First-principles data

crystal, space group, theory, remark, formation energy from the elements [eV atom⁻¹]
Pb6OS5, C2/m, PBE, -, -0.58
ordered Mg0.25Hg0.75S, Amm2, PBE, -, -0.46
potassium niobium vanadium oxide KNbV2O8, R-3, PBE+U, -, -2.57
NbHfCSi, R3m, LAK, doubtful: it includes the strain energy of another functional's geometry, -0.51
InAuCu, Imma, PBE, -, -0.06
cesium copper bromide CsCu2Br3, Cmcm, revTPSS, doubtful: it includes the strain energy of another functional's geometry, -0.80
RuCo2Cu, C2/m, PBEsol, not the ground state, 0.24
Cd2Sn2Se3Te, P4/mmm, LDA, -, -0.36
NbTaS2Te2, P-6m2, PBE+D3(BJ), -, -0.77
lead titanium niobium oxide Pb2TiNbO6, P4/mmm, LAK, doubtful: it includes the strain energy of another functional's geometry, -2.49
scandium chromium silicide ScCrSi, Amm2, PBE, -, -0.47
titanium niobium nickel silicide TiNbNi2Si4, P2/m, MACE-MPA-0 (machine-learned potential), -, -0.47
Bi2SbGaTe6, Cm, LDA, doubtful: it includes the strain energy of another functional's geometry, -0.16
WTiCN, P3m1, PET-MAD-S 1.6 (machine-learned potential), -, -0.60
ruthenium nickel silicide RuNiSi2, Pmn2_1, r2SCAN+rVV10, doubtful: it includes the strain energy of another functional's geometry, -0.59
Ti2GeO6, C222, r²SCAN, -, -2.70
HfZrTi4N6, C2/m, PET-OMat-S (machine-learned potential), -, -1.76
TiMo3Co8 intermetallic, P-4m2, PET-OMat-S (machine-learned potential), -, -0.05
SnSi3C2Ge2, Amm2, PBEsol, -, 0.37
TaSrP2I, Ima2, PBEsol, -, -0.75
ordered Hf0.5Zr0.5O2, P-4m2, PBE, -, -3.39
AlGa2N2As, P3m1, WC, doubtful: it includes the strain energy of another functional's geometry, -0.40
tin monophosphide, P-3m1, PBEsol, -, -0.01
aluminum scandium indium nitride AlSc2InN4, I4/mmm, PBE, -, -1.11